{"compound": "hexagonal WO3", "space_group": "P6/mmm", "system": "-3% biaxial strain in the (10-10) plane, other dimensions held", "method": "PBEsol", "calculated smallest direct gap [eV]": 1.342, "experiment": "unstrained WO3 (P21/c): smallest direct gap = 3.5 eV (direct optical gap, photoelectrochemical)"}